Computed values

formula	symmetry	observed	method	result
Cl6HgRb2V	P-3m1	-	r2SCAN+U	volumetric mass density 3.70 g/cc; formation energy ΔE_cp relative to the most competing phases 53 meV/atom
AgSbTe2	I-42d	AgSbTe2 (Fm-3m): density 7.12 g/cm³ (composition may be Ag19Sb29Te52)	r2SCAN+rVV10	volumetric mass density 5.53 g/cc; crystal binding energy relative to isolated atoms 2.64 eV atom⁻¹